First-principles data

r2SCAN gives Bi$_2$RhLi (P$\bar{3}$m1) a G-modulus of 18 GPa and a Young's modulus of elasticity of 48 GPa.